Calculated properties

hydroxylated monoclinic HfO2(-111), with 2.3 terminal OH and 2.3 bridging OH per nm², reaction O-H* + Ge2H6 → O-GeH3* + GeH4 (first ligand exchange; GeH3 = germyl), computational cell spanning 1.31 nm^2
functional: transition-state theory on r2SCAN+rVV10
remark: this method missed its lab check on barriers
log10 of the gas-surface reaction rate per available site (s⁻¹) at a reactant partial pressure of 1 Torr and 100 °C: -6.0
log10 of the gas-surface reaction rate per available site (s⁻¹) at a reactant partial pressure of 1 Torr and 200 °C: -4.6
log10 of the gas-surface reaction rate per available site (s⁻¹) at a reactant partial pressure of 1 Torr and 300 °C: -3.7
log10 of the gas-surface reaction rate per available site (s⁻¹) at a reactant partial pressure of 1 Torr and 400 °C: -3.1
log10 of the first-order rate constant in s⁻¹ for barrier crossing from the adsorbed state at 100 °C: -3.3
log10 of the first-order rate constant in s⁻¹ for barrier crossing from the adsorbed state at 200 °C: -0.1

diamond cubic Si (Fd-3m), S on Si's site next to Sb on Si's site, net spin 0 μB at charge +1 and 1 μB at charge 0
functional: DFT-HSE06
remark: it has rearranged away from the named sites; depends on the cell's size; such values missed their lab check
FWHM at 0 K of the luminescence from hole capture by a centre of charge 0: 0.07 eV

a-InGaO (In:Ga = 1:2), Ga atom (neighbours O at 1.95, 1.97, 1.98 and 2.12 Å; H at 1.59 Å; nearest metal Ga at 3.02 Å; 1.59 Å from the defect) at an O vacancy holding two H (charge 0; as two H on metals; the missing O was bonded to 3 Ga; nearest metals Ga at 1.9 Å, Ga at 2.3 Å, Ga at 2.4 Å, Ga at 2.9 Å and Ga at 3.0 Å)
functional: HSE06 on r2SCAN geometries
remark: such values missed their lab check; a learned potential made the glass
⁷¹Ga QCC (C_Q): -24.2 MHz
quadrupolar asymmetry: 0.63

clean wurtzite ZnO(10-10) slab, ordered monolayer of the carboxylic acid C11H5F17O2 (R-COOH → RCOO* + H*, R = 1H,1H,2H,2H-perfluorodecyl, H* on a surface anion), packing density 1.99 molecules/nm², 1 per supercell
functional: rev-vdW-DF2
remark: this kind of calculation missed its lab check
monolayer thickness (top atom of the uncoated surface to top atom of the molecules, excluding H): 9.3 Å

bare (110) face of GaP, reaction PH2C(CH3)3(g) → PHC(CH3)3* + H* (dissociative adsorption; PHC(CH3)3 goes to the Ga atom and H to the P atom) at two bonded surface atoms (bare Ga and bare P), computational cell spanning 1.25 nm^2
functional: rev-vdW-DF2//r2SCAN+rVV10
remark: r2SCAN+rVV10 missed its lab check on barriers
barrier height ΔE‡ referenced to the adsorbed reactant state: 1.25 eV
relative energy of the TS (separated reactants = 0): 0.11 eV
reverse barrier height: 0.95 eV

β-Si3N4(0001) surface with 6.0 NH2 and 6.0 NH groups per nm², Si atom (in a molecule with no bond to the surface; bonded to 3 O and C) of intact adsorbed Si(nPr)(OMe)3, coverage 0.67 × 10¹⁴ cm⁻²
functional: r2SCAN ΔSCF on r2SCAN+rVV10 geometries
remark: its lab check passed, but had no case like this
BE(Si 2p3/2) relative to E_vac of the surface prior to adsorption (single-line experimental calibration): 106.65 eV
binding energy offset of the silicon 2p3/2 photoemission peak from the substrate's own peak: 1.98 eV
initial-state component of the Si 2p3/2 binding energy shift with respect to the substrate line: 1.10 eV
final-state component of the Si 2p3/2 CLS (referenced to the substrate line): 0.88 eV

SrO (Fm-3m), cleavage on the (211) plane, cut between atomic planes 1.05 Å apart, with Sr and O outermost on both sides
functional: DFT-r2SCAN
remark: on a k-mesh that may miss the band edges
calculated band gap at a rigid opening of 1.05 Å: 2.54 eV
calculated band gap at a rigid opening of 1.4 Å: 1.82 eV
calculated band gap at a rigid opening of 1.9 Å: 1.03 eV
calculated band gap at a rigid opening of 2.6 Å: 0.33 eV
calculated band gap at a rigid opening of 3.6 Å: 0.00 eV

a-InZnO (In:Zn = 1:2), O atom (bonded to 1 In and 3 Zn at 1.96 to 2.16 Å), quenched structure 5, no defects
functional: DFT-r2SCAN
remark: such values missed their lab check; a learned potential made the glass
¹⁷O quadrupole coupling constant (C_Q): 0.74 MHz
quadrupolar asymmetry: 0.38

BP (F-43m) with Se on 6.25% of the P sites (2.7×10²¹ cm⁻³), periodic array of neutral dopants, at the undoped r2SCAN lattice, no spin-orbit coupling
functional: TASK on r2SCAN geometries
remark: the same calculation in HSE06 missed its lab check
εF − εv: 1.946 eV
electron Drude effective mass: 0.425 mₑ
unscreened plasma energy ħω_p: 2.95 eV

diamond (carbon), substitutional nickel dopant, -1 charge state, S = 3/2, nearly tetrahedral (Td) symmetry
functional: DD-PBE0 on HSE06 geometries
net unpaired spin on all carbon atoms combined: 1.61 electrons
net unpaired spin on all nickel atoms combined: 1.39 electrons

wurtzite GaN (P63mc), Be on Ga's site next to Sc on Ga's site, net spin 1 μB at charge 0 and 0 μB at charge -1
functional: HISS
remark: this method missed its lab check
trap level Et − Ev (0/-1): 0.97 eV
trap depth Ec − Et (0/-1): 3.09 eV

a free-standing (0001) film of 7 cation layers cut from wurtzite (P63mc) GaN, 2×2 cell, with 3 × (OH⁻ added on the positive face and H⁺ added on the negative face), doped with 1 Sc for Ga per 35 Å² cell, dopants in the outermost cation layer at the polarization's positive face
functional: LDA on r2SCAN+rVV10 geometries
remark: the same calculation in r2SCAN+rVV10 missed its lab check
energy of segregation from the centre of the film (negative if favourable): -1.884 eV per Sc

hexagonal lanthanum(III) oxide, complex of substitutional hafnium on the lanthanum site and substitutional strontium on the lanthanum site, ground-state structure at each charge state q
functional: DD-r2SCAN
remark: unreliable, as a carrier is only weakly bound; depends on the cell's size; not checked against measurements
P_min (q = -2, EF at VBM), lowest principal value of the elastic dipole tensor Pij (P > 0 for expansion): 2.6 eV
middle principal elastic dipole moment at charge -2, Fermi level at VBM (sign convention: positive expands the crystal): 3.5 eV
highest principal component of the elastic dipole tensor, P_max (charge state -2, Fermi level at the valence band maximum, positive for expansion of the host): 4.6 eV

2H-tungsten(IV) selenide, hydrogen interstitial, net spin moment: 0 μB for charge +1, 1 μB for charge 0
functional: DD-r2SCAN
remark: such values missed their lab check
Franck-Condon photoionization energy for electron release from charge 0: 0.62 eV
vertical PL energy, valence band hole captured by the defect at q = 0: 0.82 eV

thermal ALD recipe for Ni2Al3 that doses Ni(CO)4 and then AlH3(N(CH3)3) onto the Al-terminated Ni2Al3(10-11) substrate, doses: 10 Pa for 2 s then 100 Pa for 10 s, with 5 s purges
functional: a mean-field microkinetic model on optB88-vdW//rev-vdW-DF2 (worse than guessing on published processes)
remark: this model missed its lab check; growth from the precursor alone may be false; the model has no sink for the precursor's carbon, so any that stays limits growth; saturation is unsure, as dense layers rebuild the surface; unlimited, CVD-like growth from an endless supply of gas, off the film's composition, with solid C favoured; the co-reactant alone keeps depositing its own metal; not yet steady
net Al deposition per ALD cycle at 100 °C: 3800 atoms/nm²
net Ni deposition per ALD cycle at 100 °C: 0.88 atoms/nm²

the aqueous oxidation of the Si-Si bond of SiF3-SiH3 (a cluster model of silicon) by ClO⁻, 3 further explicit waters, etchant at 1 mol/L, an alternative to the lowest path found, multistep oxidation
functional: r2SCAN-D4/SMD//B3LYP-D4
remark: this method missed its lab check; rough, as a constrained structure stands in for a saddle; only the oxidant's O transfer was searched, and its Cl transfer may be much faster
Δ‡G at 25 °C (greatest increase from the reactants or any preceding local minimum): 43.9 kJ mol⁻¹